Computed values

Task: estimate the transition-state theory on r²SCAN+rVV10 result for the reaction O-H* + MoCl5 → O-MoCl4* + HCl at a full inhibitor layer of methanethiol (bound by MeSH + OH* → CH3S* + H2O; 4.5 per nm²), less one molecule per cell, on amorphous Al2O3 with 7.2 OH per nm² (1.11 nm² cell, gas at 10 Pa) (remark: not checked against measurements; an unconfirmed saddle; one patch of a glass that a learned potential made; the slab has a lower form; with estimated vibrations).
Answer: lg(r_net / s⁻¹) per site, competing pathways excluded, T = 250 °C -7.0, lg(r_net / s⁻¹) per site, competing pathways excluded, T = 400 °C -5.7 and lg(r_net / s⁻¹) per site, competing pathways excluded, T = 550 °C -5.1

Task: estimate the r²SCAN result for a Ga atom (neighbours O at 1.82, 1.83 and 1.85 Å; H at 1.62 Å; nearest metal Zn at 3.16 Å; 1.62 Å from the defect) at an O vacancy holding one H (charge -1; as H on metal; the missing O was bonded to 2 In and 1 Ga; nearest metals Ga at 1.7 Å, In at 1.9 Å, Ga at 3.3 Å, Zn at 3.6 Å and In at 3.7 Å) in amorphous InGaZnO4 of low density (4.75 g/cm³) (remark: not checked against measurements; a learned potential made the glass; it may ionize in a larger cell; metals trap two of the electrons, and in HSE06 such forms are almost never as stable as charge +1; without the cell's charged background, about 0.2 eV higher per unit of positive charge; with the core hole its sign may differ).
Answer: initial-state chemical shift of the Ga 1s binding energy from its mean in the defect-free film -0.10 eV and initial-state gallium 1s core-electron binding energy minus that of the same atom without the defect 0.08 eV

Q: What does r²SCAN+rVV10 give for O-covered Al(110) at a coverage of 26.7 O atoms/nm², starting from the clean surface (surface area of 0.90 nm² per cell) (remark: a rebuilt layer, which a real surface needn't reach)?
A: The Bader charge averaged over added oxygen atoms that each bind 3 Al and sit over 0.6 Å below one or more of those is -1.76 e and the mean length of the bonds from added O to its Al neighbours (3 bonded, one or more over 0.6 Å higher than the O) is 1.806 Å.

Task: estimate the harmonic transition-state theory on optB88-vdW//rev-vdW-DF2 result for AlH(CH3)2Br(a) → AlH(CH3)2(a) + Br(a) on Al3Sc(111)-Al/Sc (remark: the same calculation in rev-vdW-DF2 missed its lab check on barriers; no saddle, as the path falls straight to the products).
Answer: log10 of the forward rate coefficient in s⁻¹ at 200 °C 11.1, log10 of the forward rate coefficient in s⁻¹ at 300 °C 11.2, log10 of the forward rate coefficient in s⁻¹ at 400 °C 11.3 and log10 of the reverse reaction rate per site in s⁻¹ at unit coverages and 300 °C 10.1

Task: estimate the r²SCAN result for Au-site Co at the (111) ISF in gold (Fm-3m, No. 225).
Answer: Q_Bader(Co), site nearest the fault plane 0.64 e, distance between cobalt and its closest atom, for Co on the site nearest the fault plane 2.838 Å, Q_Bader(Co), far from the fault 0.65 e, Co nearest-neighbour distance far from the fault plane 2.861 Å and V_rel (far from the fault) -4.3 Å³

Task: estimate the DD-PBE0 on r²SCAN geometries result for amorphous SiOCN with 11% H and one added In atom (charge state +1, E_F at midgap, averaged over the lowest-energy site of each cell) (remark: not checked against measurements; the glass is a bond-switching model).
Answer: dissolution energy with respect to a free In atom -1.68 eV

Q: What does DD-r²SCAN give for H_i in A-lanthanum oxide (μ_tot(q = 0) = 1 μB, μ_tot(q = -1) = 0 μB, q = 0 in a metastable atomic configuration) (remark: one charge is never the lowest (negative U); the host also self-traps holes; from an extrapolated curve; such barriers missed their lab check, and real ones can be far lower)?
A: The height of the crossing point above the initial-state minimum in the configuration coordinate diagram, hole capture at q = -1 is 0.26 eV.

Q: What does TASK on r²SCAN+rVV10 geometries give for 2H-MoSe2 (P63/mmc) with As on 2.08% of the Se sites (6.7×10²⁰ cm⁻³) (bulk layered crystal, periodic array of neutral dopants, at the undoped r2SCAN+rVV10 lattice, no spin-orbit coupling) (remark: the same calculation in HSE06 missed its lab check)?
A: The theoretical carrier-induced bandgap shift at matched hole density (undoped host, uniform neutralising background) is 0.006 eV.

Q: What does r²SCAN+rVV10 give for the band of the twist of CH2 bonded to C and S (mixed with the rock of CH3 bonded to C; wag of CH2 bonded to C and S; one mode per cell) at the reacting site after the step OH* + EtSH → SEt* + H2O on hydroxylated m-HfO2(-111) with 2.3 terminal and 2.3 bridging OH groups per nm² (in-plane cell area of 1.3 nm²) (remark: such values missed their lab check in r2SCAN+rVV10; the product may have lower forms)?
A: The vibrational frequency in the harmonic approximation is 1259 cm-1 and the harmonic vibrational frequency upon H-to-D isotopic substitution is 977 cm-1.

Q: What does RPBE//rev-vdW-DF2 give for Ru(Me-amd) adsorbed on Ru(0001) (Me-amd: N,N'-dimethylacetamidinate) (remark: the same calculation in rev-vdW-DF2 missed its lab check)?
A: The formation energy taking Ru(s), CH4(g), NH3(g) and H2(g) as the reference states is 6.34 eV.

Q: What does PBEsol ΔSCF on r²SCAN+rVV10 geometries give for a surface N atom (bonded to 2 H and Si, and to Si of the adsorbate; donating an H bond to N; level with the adsorbate-free surface's top heavy atom) beside intact adsorbed SiH2Cl2 on Si(100)-(2×1), with one NH2 and one H on each dimer, and every NH2 on the same side of the row (coverage 0.85 per nm²) (remark: its lab check passed, but had no case like this; at best metastable, as a reacted form is lower)?
A: The N 1s XPS peak position on a binding-energy scale zeroed at the adsorbate-free surface's vacuum level and calibrated with one measured line is 403.14 eV.

Q: What does rev-vdW-DF2 give for the surface reaction MoN(ads) → Mo(ads) + N(ads) on Mo(110) (remark: this method puts whole depositions too far uphill)?
A: The ΔE of reaction with adsorbates at infinite separation is 0.04 eV.

Q: What does ωB97X-D3(BJ) give for gaseous V(NMe2) (name: (dimethylamido)vanadium)?
A: The R_V–N is 1.867 Å.

Q: What does BEEF-vdW on rescaled rev-vdW-DF2 geometries give for a single Hf-for-Nb substitution 3.3 Å under the terminating Si plane of NbSi2(10-12) (remark: the same calculation in rev-vdW-DF2 missed its lab check on pure metals)?
A: The Hf-for-Nb substitution energy vs. solid hafnium and niobium is 0.22 eV and the segregation energy E_seg with respect to the same type of site at a depth of 4.1 Å (negative if this site is favoured) is -0.09 eV.

Task: estimate the transition-state theory with Eckart tunneling on ωB97M-V//ωB97X-D3(BJ) result for the gas-phase ligand exchange Ir(acac)(CO)2 + SiH(CH3)3 → IrH(CO)2 + Si(CH3)3(OC(CH3)(CHC(CH3)(O))) (acac: acetylacetonate) (remark: not checked against measurements).
Answer: log10(k_∞/cm³ molecule⁻¹ s⁻¹) at 100 °C -29.1, log10(k_∞/cm³ molecule⁻¹ s⁻¹) at 200 °C -26.2, log10(k_∞/cm³ molecule⁻¹ s⁻¹) at 300 °C -24.3 and log10(k_∞/cm³ molecule⁻¹ s⁻¹) at 400 °C -23.0

Q: What does ωB97X-D3(BJ) give for gaseous InH2(PH3) (name: dihydrido(phosphine)indium)?
A: The central atom–ligand distance d(In–H) is 1.742 Å, the R_In–P is 2.724 Å, the H-In-H bond angle is 121 ° and the angle subtended at In by H and P is 96 °.